Computed values

BaO$_{4}$Sr$_{3}$ [Cmmm], substitutional F impurity at the O site (F$_\text{O}$), site 4h at 0.26 0 0.5, in the growth that favours it most by r2SCAN with HSE06 band edges -> defect formation energy at mid-gap -1.09 eV
HgSe$_{2}$Zn [I$\bar{4}$2d], H in an interstitial position (H$_\text{i}$), in the growth that favours it most by r2SCAN+rVV10 with HSE06 band edges -> defect formation energy at mid-gap 1.16 eV
Al$_{3}$GaN$_{4}$ [Pm], substitutional O impurity at the N site (O$_\text{N}$), site 1a at 0.88 0 0.34, in the growth that favours it most by r2SCAN with HSE06 band edges -> defect formation energy at mid-gap 0.45 eV
Mg$_{3}$SeTe$_{2}$ [Cc], substitutional Al impurity at the Mg site (Al$_\text{Mg}$), site 4a at 0.01 0.24 0.52, in the growth that favours it most by r2SCAN+rVV10 with HSE06 band edges -> defect formation energy at mid-gap 0.04 eV
As$_{2}$Hf$_{2}$IrRh [Pm], Ir vacancy (V$_\text{Ir}$), site 1b at 0.69 0.5 0.56, in the growth that favours it most by r2SCAN with HSE06 band edges -> defect formation energy at mid-gap 0.96 eV
CuS$_{2}$Sc [P3m1], S self-interstitial (S$_\text{i}$), in the growth that favours it most by r2SCAN with HSE06 band edges (remark: further charges may be stable) -> defect formation energy at mid-gap 2.46 eV
C$_{8}$H$_{20}$Cl$_{4}$N$_{2}$Pb [P2$_{1}$/c], substitutional S impurity at the Cl site (S$_\text{Cl}$), site 4e at 0.04 0.69 0.22, in equilibrium with the phases into which the crystal would decompose by r2SCAN+rVV10 with HSE06 band edges (remark: further charges may be stable; By its imaginary polar vibration the perfect crystal would distort at 0 K, and these numbers are for the undistorted form) -> defect formation energy at mid-gap 0.47 eV
SbScTe$_{3}$ [Pnma], Sc vacancy (V$_\text{Sc}$), in the growth that favours it most by r2SCAN+rVV10 with HSE06 band edges -> defect formation energy at mid-gap 1.06 eV
P$_{2}$SbSe$_{6}$Tl [P2$_{1}$], substitutional S impurity at the Se site (S$_\text{Se}$), site 2a at 0.34 0.41 0.99, in the growth that favours it most by r2SCAN+rVV10 with HSE06 band edges (remark: further charges may be stable) -> defect formation energy at mid-gap -0.04 eV
AuO$_{3}$Sb [C2/m], O vacancy (V$_\text{O}$), site 4i at 0.45 0 0.68, in equilibrium with the phases into which the crystal would decompose by r2SCAN with HSE06 band edges (remark: The perfect crystal gains by a distortion that a defect or a carrier set off in another calculation, so it is probably unstable at 0 K, and these numbers are for the undistorted form) -> defect formation energy at mid-gap 2.82 eV
As$_{4}$BeMgSn$_{2}$ [I$\bar{4}$], substitutional Al impurity at the Be site (Al$_\text{Be}$), in the growth that favours it most by r2SCAN+rVV10 with HSE06 band edges -> defect formation energy at mid-gap 0.05 eV
zinc-blende BeS, substitutional Cl impurity at the S site (Cl$_\text{S}$), in the growth that favours it most by r2SCAN with HSE06 band edges -> defect formation energy at mid-gap 0.59 eV